{"compound": "Al4Ga2TeSe5", "system": "sheet", "method": "r²SCAN", "remark": "doubtful", "conduction band minimum below the vacuum level [eV]": 3.91}
{"compound": "MoSSe", "space_group": "P-6m2, No. 187", "system": "neutral S self-interstitial, calculated in a cell of 24 atoms", "method": "rev-vdW-DF2", "largest displacement magnitude among host-lattice atoms [Å]": 1.534}
{"compound": "Heusler LiAg2In", "method": "GGA-PBE", "remark": "doubtful", "density of states within about 0.4 eV of the Fermi energy [states/eV per atom]": 0.298}
{"compound": "Co3Fe", "space_group": "Pm-3m, No. 221", "system": "neutral antisite Fe on the Co sublattice, calculated in a cell of 32 atoms", "method": "GGA-PBEsol", "density of states within about 0.4 eV of the Fermi energy [states/eV per atom]": 1.202, "spin polarization near E_F [%]": -35.52, "net magnetic moment of the simulation cell (spin only) [μB]": 58.51, "maximum local spin moment [μB]": 2.492}
{"compound": "SrSnP", "space_group": "P4/nmm, No. 129", "system": "neutral vacant Sr site, 24 atoms per supercell, pure elements as reference", "method": "PET-MAD-S 1.6 (machine-learned potential)", "ΔE_f [eV]": 5.03}
{"compound": "Sn2Mo2S7Se", "space_group": "Pm, No. 6", "system": "neutral vacant Sn site (next to 6 S), 24 atoms per supercell, pure elements as reference", "method": "r2SCAN+rVV10", "remark": "doubtful: it includes the strain energy of another functional's geometry", "ΔE_f [eV]": 1.43}
{"compound": "TlGaPAs(11-20) slab", "space_group": "P3m1, No. 156", "system": "4.1 Å thin film", "method": "GGA-PBE", "conduction band minimum below the vacuum level [eV]": 3.74}
{"compound": "titanium dioxide(B)", "space_group": "C2/m, No. 12", "method": "MACE-MPA-0 (machine-learned potential)", "E_f [eV/atom]": -3.21, "observed": "TiO2 (phase not stated): formation enthalpy = -945.4 kJ/mol"}
{"compound": "ThAg2", "space_group": "P6/mmm", "system": "(11-20) surface, 12.0 Å film", "method": "GGA-PBEsol", "workfunction [eV]": 3.85}
{"compound": "Sr3Ca5", "space_group": "I4/mmm, No. 139", "method": "SevenNet-l3i5 (machine-learned potential)", "bulk modulus [GPa]": 14}
{"compound": "As4S3Se3", "space_group": "Cm, No. 8", "system": "two-dimensional crystal, 1-layer slab", "method": "PBE+D4", "reciprocal of the direction-averaged inverse hole effective mass [mₑ]": 0.422}
{"compound": "Sr2CuO2I2", "space_group": "I4/mmm, No. 139", "system": "two-dimensional crystal, number of layers: 2", "method": "PBE+D3(BJ)", "remark": "doubtful", "density of states within about 0.2 eV of the Fermi energy [states/eV per atom]": 0.145}